Simulation summary

Formula; Space group; System; Functional; Remark; Result
Ni2AgIn; P-3m1; (10-10) surface, 14.6 Å film; r2SCAN; -; workfunction 4.17 eV
Ni3AgAl4; P4/mmm; neutral nickel-on-silver antisite (NiAg), 32-atom cell, μ_i = μ_i(pure element); r2SCAN+rVV10; -; defect formation energy -0.62 eV
NaSi3Ge3; Cmc21; -; PBEsol; -; formation energy from the elements 0.02 eV atom⁻¹
Ta2Mo2C3; P-1; neutral tantalum-on-molybdenum antisite (TaMo), 28-atom cell, μ_i = μ_i(pure element); HSE06; doubtful: it includes the strain energy of another functional's geometry; defect formation energy -1.17 eV
Ca5GaGe2; I4/mcm; indium substitutional on gallium (InGa), substituted fraction x = 1/4; HSE06; -; energy of substitution -0.28 eV
AgInSn2; P4/mmm; (110) surface plane, 9.3 Å slab; r2SCAN+SOC; -; workfunction 4.11 eV
Ba3CaLa2N4; Pm; -; r2SCAN+D3(BJ); -; formation energy from the elements -1.07 eV atom⁻¹
Tl5BiSe4; C2/m; (100) surface plane, 8.4 Å slab; HSE06; -; calculated min. direct gap 1.098 eV
Sc2ZrO; Cmmm; -; HSE06; -; calculated band-gap energy 0.00 eV
V7Ni; I4/mmm; copper substitutional on nickel (Cu_{Ni}), substituted fraction x = 1/4; PBEsol; -; energy of substitution 0.88 eV
ZrSn3S5Se3; P3m1; nitrogen substitutional on sulfur (NS) (site 3 of 5), substituted fraction x = 1/15; HSE06+D3(BJ); -; "calculated largest gap near E_F 1.334 eV; calculated energy of the lowest unoccupied state relative to the highest occupied state 0.000 eV"
TaNi; P4/mmm; neutral C interstitial, 32-atom cell; PBEsol; -; average DOS within approximately ±0.4 eV of the Fermi level 0.871 states/eV per atom
MgCd2ZnO4; C2/m; copper substitutional on cadmium (CuCd), substituted fraction x = 1/8; r2SCAN; -; "total spin moment per cell 1 μ_B; maximum atom-resolved spin moment 0.648 μ_B"
LaY2Cu2Al7; C2/m; neutral La-on-Al antisite (6-fold site), 36-atom cell, from the pure elements; SG4; doubtful: it includes the strain energy of another functional's geometry; defect formation energy 2.77 eV
Nb2CuSn; P4/mmm; -; r2SCAN+SOC; -; average DOS within approximately ±0.4 eV of the Fermi level 0.441 states/eV per atom
ScTi2N2; Immm; -; PBEsol; -; average DOS within approximately ±0.2 eV of the Fermi level 0.533 states/eV per atom